Calculated properties

- CaPtGe (P2<sub>1</sub>3, #198), (001)-oriented surface, film 9.6 angstroms in thickness: PBEsol density of states within about 0.2 eV of the Fermi energy 0.546 states/eV per atom